At the r2SCAN+rVV10 shifted to the HSE06 gap level, NaPuCl4 (space group P4/mmm) shows a direct optical absorption onset E_onset at 1 μm⁻¹ of 3.32 eV, a calculated absorption onset energy minus bandgap of 0.23 eV, a direct optical absorption onset E_onset at 10 μm⁻¹ of 5.76 eV, a direct absorption coefficient at 589 nm of 0.00 per μm and a theoretical maximum power conversion efficiency of a 0.5 μm thick solar cell from direct absorption of 1.3 %.
According to r2SCAN shifted to the HSE06 gap, RbTlPbF4 (space group I4mm) has a direct optical absorption onset E_onset at 1 μm⁻¹ of 4.46 eV, a calculated absorption onset energy minus bandgap of 0.04 eV, a direct optical absorption onset E_onset at 10 μm⁻¹ of 4.49 eV, a direct absorption coefficient at 589 nm of 0.00 per μm and a theoretical maximum power conversion efficiency of a 0.5 μm thick solar cell from direct absorption of 0.0 %.
At the r2SCAN+rVV10 shifted to the HSE06 gap level, Sr2CdI6 (space group P-31m) shows a direct optical absorption onset E_onset at 1 μm⁻¹ of 3.68 eV, a calculated absorption onset energy minus bandgap of 0.27 eV, a direct optical absorption onset E_onset at 10 μm⁻¹ of 4.04 eV, a direct absorption coefficient at 589 nm of 0.00 per μm and a theoretical maximum power conversion efficiency of a 0.5 μm thick solar cell from direct absorption of 0.9 %.
According to r2SCAN shifted to the HSE06 gap, RbAlF4 (space group Pmmn) has a direct optical absorption onset E_onset at 1 μm⁻¹ of 9.96 eV, a calculated absorption onset energy minus bandgap of 0.38 eV, a direct optical absorption onset E_onset at 10 μm⁻¹ of 10.79 eV, a direct absorption coefficient at 589 nm of 0.00 per μm and a theoretical maximum power conversion efficiency of a 0.5 μm thick solar cell from direct absorption of 0.0 %.
At the r2SCAN+rVV10 shifted to the HSE06 gap level, Rb6GeCl8 (space group R-3) shows a direct optical absorption onset E_onset at 1 μm⁻¹ of 5.11 eV, a calculated absorption onset energy minus bandgap of 0.07 eV, a direct optical absorption onset E_onset at 10 μm⁻¹ of 5.11 eV, a direct absorption coefficient at 589 nm of 0.00 per μm and a theoretical maximum power conversion efficiency of a 0.5 μm thick solar cell from direct absorption of 0.0 %.
According to r2SCAN+rVV10 shifted to the HSE06 gap, C2H16N4O18P2U2 (space group P-1) has a direct optical absorption onset E_onset at 1 μm⁻¹ of 4.76 eV, a calculated absorption onset energy minus bandgap of 0.03 eV, a direct optical absorption onset E_onset at 10 μm⁻¹ of 4.93 eV, a direct absorption coefficient at 589 nm of 0.00 per μm and a theoretical maximum power conversion efficiency of a 0.5 μm thick solar cell from direct absorption of 0.0 %.
According to r2SCAN+rVV10 shifted to the HSE06 gap, C11H20PPd (space group P-1) has a direct optical absorption onset E_onset at 1 μm⁻¹ of 3.41 eV, a calculated absorption onset energy minus bandgap of 0.15 eV, a direct optical absorption onset E_onset at 10 μm⁻¹ of 3.73 eV, a direct absorption coefficient at 589 nm of 0.00 per μm and a theoretical maximum power conversion efficiency of a 0.5 μm thick solar cell from direct absorption of 1.0 %.
At the r2SCAN shifted to the HSE06 gap level, NaLiMgF4 (space group Imma) shows a direct optical absorption onset E_onset at 1 μm⁻¹ of 8.93 eV, a calculated absorption onset energy minus bandgap of 0.12 eV, a direct optical absorption onset E_onset at 10 μm⁻¹ of 9.43 eV, a direct absorption coefficient at 589 nm of 0.00 per μm and a theoretical maximum power conversion efficiency of a 0.5 μm thick solar cell from direct absorption of 0.0 %.
According to r2SCAN+rVV10 shifted to the HSE06 gap, C10H9Mo2N3O8 (space group P-1) has a direct optical absorption onset E_onset at 1 μm⁻¹ of 3.66 eV, a calculated absorption onset energy minus bandgap of 0.15 eV, a direct optical absorption onset E_onset at 10 μm⁻¹ of 3.92 eV, a direct absorption coefficient at 589 nm of 0.00 per μm and a theoretical maximum power conversion efficiency of a 0.5 μm thick solar cell from direct absorption of 0.6 %.
According to r2SCAN+rVV10 shifted to the HSE06 gap, Sr3Sc2O5Br2 (space group I4/mmm) has a direct optical absorption onset E_onset at 1 μm⁻¹ of 6.02 eV, a calculated absorption onset energy minus bandgap of 0.22 eV, a direct optical absorption onset E_onset at 10 μm⁻¹ of 6.54 eV, a direct absorption coefficient at 589 nm of 0.00 per μm and a theoretical maximum power conversion efficiency of a 0.5 μm thick solar cell from direct absorption of 0.0 %.
At the r2SCAN+U+rVV10 shifted to the HSE06 gap level, Tl3AgMn2Cl8 (space group P-3m1) shows a direct optical absorption onset E_onset at 1 μm⁻¹ of 4.52 eV, a calculated absorption onset energy minus bandgap of 0.32 eV, a direct optical absorption onset E_onset at 10 μm⁻¹ of 5.10 eV, a direct absorption coefficient at 589 nm of 0.00 per μm and a theoretical maximum power conversion efficiency of a 0.5 μm thick solar cell from direct absorption of 0.0 %.
At the r2SCAN+rVV10 shifted to the HSE06 gap level, C2PN3Cl4 (space group Cmcm) shows a direct optical absorption onset E_onset at 1 μm⁻¹ of 4.90 eV, a calculated absorption onset energy minus bandgap of 0.10 eV, a direct optical absorption onset E_onset at 10 μm⁻¹ of 4.99 eV, a direct absorption coefficient at 589 nm of 0.00 per μm and a theoretical maximum power conversion efficiency of a 0.5 μm thick solar cell from direct absorption of 0.0 %.
According to r2SCAN shifted to the HSE06 gap, K2TlLaF8 (space group P2/m) has a direct optical absorption onset E_onset at 1 μm⁻¹ of 5.25 eV, a calculated absorption onset energy minus bandgap of 0.23 eV, a direct optical absorption onset E_onset at 10 μm⁻¹ of 5.59 eV, a direct absorption coefficient at 589 nm of 0.00 per μm and a theoretical maximum power conversion efficiency of a 0.5 μm thick solar cell from direct absorption of 0.0 %.
According to r2SCAN shifted to the HSE06 gap, La2ZnPtO6 (space group C2/m) has a direct optical absorption onset E_onset at 1 μm⁻¹ of 3.82 eV, a calculated absorption onset energy minus bandgap of 0.46 eV, a direct optical absorption onset E_onset at 10 μm⁻¹ of 4.10 eV, a direct absorption coefficient at 589 nm of 0.00 per μm and a theoretical maximum power conversion efficiency of a 0.5 μm thick solar cell from direct absorption of 0.3 %.
According to r2SCAN shifted to the HSE06 gap with spin–orbit coupling, AgBiF4 (space group I41/amd) has a direct optical absorption onset E_onset at 1 μm⁻¹ of 4.27 eV, a calculated absorption onset energy minus bandgap of 0.07 eV, a direct optical absorption onset E_onset at 10 μm⁻¹ of 4.63 eV, a direct absorption coefficient at 589 nm of 0.00 per μm and a theoretical maximum power conversion efficiency of a 0.5 μm thick solar cell from direct absorption of 0.0 %.
At the r2SCAN shifted to the HSE06 gap level, Rb2SmTbO4 (space group P2/m) (remark: 4f levels left out) shows a direct optical absorption onset E_onset at 1 μm⁻¹ of 5.06 eV, a calculated absorption onset energy minus bandgap of 0.14 eV, a direct optical absorption onset E_onset at 10 μm⁻¹ of 5.41 eV, a direct absorption coefficient at 589 nm of 0.00 per μm and a theoretical maximum power conversion efficiency of a 0.5 μm thick solar cell from direct absorption of 0.0 %.